First-principles data

r²SCAN with HSE06 band edges predicts that a Va_Pd center in tetragonal PdS (4j position, fractional coordinates 0.47, 0.26, 0, at the defect's most favourable allowed chemical potentials) has an energy of defect formation with the Fermi level at the gap centre of 1.99 eV.
r2SCAN meta-GGA gives the (110) surface plane of tetragonal MgCdSi2As4 [I-4] (top layer As, then CdSi and, on the other side, top layer As, then MgSi) a surface energy γ̄ (mean of top and bottom surfaces) of 0.68 J/m^2, an unoccupied surface-state depth (Ec − Ess) of 0.60 eV and a mean tensile surface stress averaged over in-plane directions of 0.8 N/m.
r²SCAN with HSE06 band edges gives a Li_Cd center in tetragonal AgCd2GaS4 [I-42m] (remark: further charges may be stable) an acceptor ionization energy (0/−1) of 0.45 eV and a (0/−1) acceptor level below the conduction band of 1.65 eV.
r2SCAN meta-GGA predicts that the (010) surface plane of orthorhombic Y2Mg [Cmcm] (top layer Mg, then Y) has a surface formation energy of 0.96 J/m^2.
r2SCAN meta-GGA predicts that the (103) surface plane of tetragonal BaRh2P2 [I4/mmm] (top layer Rh, then P) has a workfunction of 3.64 eV.
r²SCAN+U predicts that the (110) surface of Ni2V2O7 [C2/m] (ending in O over O and Ni) has a filled surface-state level above Ev of 0.13 eV and a tensile surface stress τ averaged over in-plane directions of 2.5 N/m.
r2SCAN meta-GGA gives a Va_Ru[0] center in cubic Zr6Ru7Ga16 [Fm-3m] (Wyckoff 4a, (x, y, z) = (0, 0, 0), Ru-rich chemical potentials) an unrelaxed E_form of 1.23 eV and a change in total magnetic moment of 0.0 μB.
r2SCAN meta-GGA predicts that a random alloy of Co2Mn0.25Zr0.75Sn [Fm-3m] has an average Co–Mn bond length of 2.64 Å and an average Co–Zr bond length of 2.70 Å.
HSE06 hybrid DFT predicts that a P_Si center in stannite-type Cu2ZnSiTe4 has a ZPL position for electron capture by a center of charge +1 of 0.68 eV, an E_rel (e⁻ capture at q = +1) of 0.16 eV, an avg. phonon energy (e⁻ capture at q = +1) of 19 meV, a lower limit of the Huang-Rhys parameter for electron capture at q = +1 of 8.6, a classical barrier for nonradiative electron capture in the +1 charge state of 0.43 eV and a free-to-bound emission peak (radiative electron capture, initial q = +1) of 0.52 eV.
r2SCAN meta-GGA predicts that a random substitutional alloy of Ta0.733V0.267Ru [P4/mmm] has an E_f of -0.38 eV per atom.
r2SCAN meta-GGA gives the (11-20) surface plane of rhombohedral CaSc2TiO6 [R3] (top layer 2 O, then O, from the bulk band edges) an ionisation energy of 6.44 eV.
r²SCAN with HSE06 band edges predicts that a Va_Sr center in monoclinic SrP2 [P2_1/c] (Wyckoff position 2a at (0, 0, 0), chemical potentials most favourable to the defect) (remark: further charges may be stable) has an energy of formation for net charge -2 with the electron chemical potential at the VBM of 2.69 eV.